BiSbS3, 2D form, -1.5% uniaxial strain in its plane, at right angles to a shortest lattice vector
functional: r²SCAN
energy relative to the unstrained cell: 1.497 meV/atom
uniaxial stress, positive in tension: -1.123 N/m

ZnSnCSe in No. 24, -1.5% uniaxial strain along [010]
functional: PBE+D3
energy relative to the unstrained cell: 0.900 meV/atom
uniaxial stress, positive in tension: -0.987 GPa

SnGeSeS3 in No. 1, -1.5% uniaxial strain along [001]
functional: SevenNet-0 (machine-learned potential)
energy relative to the unstrained cell: 0.466 meV/atom
uniaxial stress, positive in tension: -0.311 GPa

BiSbSe2I2 in No. 31, -0.75% biaxial strain in the (010) plane
functional: PBE+D3(BJ)
energy relative to the unstrained cell: 0.585 meV/atom
mean in-plane stress, positive in tension: -0.392 GPa